Compound, Space group, System, Functional, Result
fcc Ag, -, "+2% uniaxial deformation along [001], cell otherwise fixed", r²SCAN, density of states N(E) averaged over approximately EF ± 0.2 eV 0.265 states/eV per atom; mean carrier speed at the Fermi energy 14.55 10⁵ m/s
WTaSb2, P-6m2, -, rSCAN, calculated energy band gap 0.00 eV
L12 PdCo3, -, -, GGA-PBE, ρ_calc 9.693 g cm⁻³; avg. NN distance rNN 2.579 Å; a 3.647 Å; mean distance between the palladium site and the 12 closest atoms 2.579 Å
LaAlTa2O8, C2, "+2% biaxial strain parallel to (100), zero out-of-plane strain", r²SCAN, electron effective mass m* 1.11 m_e